{"formula": "low-density amorphous InGaZnO4 (5.53 g/cm³)", "case": "Ga atom (bonded to 4 O at 1.81 to 1.89 Å), defect-free, quenched sample 8", "xc": "DFT-r2SCAN", "remark": "such values missed their lab check; a learned potential made the glass", "⁷¹Ga NMR quadrupolar coupling parameter C_Q [MHz]": -16.5, "quadrupolar asymmetry parameter η_Q": 0.57}